Simulation summary

hybrid DFT (HSE06) gives SrCdPF (P4/nmm) a complexity factor of the holes in HSE06 of 5.7, a hole mass in HSE06, in the lightest direction of 0.47 mₑ, a least vertical distance from the holes' band to the next, near its edge, in HSE06 of 0.04 eV, an assured complexity factor of the holes in HSE06 of 5.0 and an assured density-of-states mass of the holes in HSE06 of 1.95 mₑ.

hybrid DFT (HSE06) predicts that BaCdPF (P4/nmm) has a complexity factor of the holes in HSE06 of 3.1, a hole mass in HSE06, in the lightest direction of 0.51 mₑ, a least vertical distance from the holes' band to the next, near its edge, in HSE06 of 0.05 eV, an assured complexity factor of the holes in HSE06 of 3.1 and an assured density-of-states mass of the holes in HSE06 of 1.61 mₑ.

hybrid DFT (HSE06) gives As2 Ba3 Cd2 F4 (No. 139) a complexity factor of the holes in HSE06 of 2.8, a hole mass in HSE06, in the lightest direction of 0.36 mₑ, a least vertical distance from the holes' band to the next, near its edge, in HSE06 of 0.19 eV, an assured complexity factor of the holes in HSE06 of 2.8 and an assured density-of-states mass of the holes in HSE06 of 1.08 mₑ.

hybrid DFT (HSE06) predicts that As1 Cd2 F2 Sb1 Sr2 (No. 99) has a complexity factor of the holes in HSE06 of 3.9, a hole mass in HSE06, in the lightest direction of 0.30 mₑ, a least vertical distance from the holes' band to the next, near its edge, in HSE06 of 0.28 eV, an assured complexity factor of the holes in HSE06 of 3.4 and an assured density-of-states mass of the holes in HSE06 of 0.98 mₑ.